## H–Si(100)(2×1) with one Si–H bond per dimer atom, band of the bend of SiH bonded to three Si (4 modes per cell) at the reacting site after the step Si-H* + Hf(NEtMe)4 → Si-Hf(NEtMe)3* + HNEtMe, 1.2 nm² cell
rev-vdW-DF2 results
remark: not checked against measurements; the product may have lower forms
I<sub>IR</sub> per cell (E ⊥ surface): 0.4 km/mol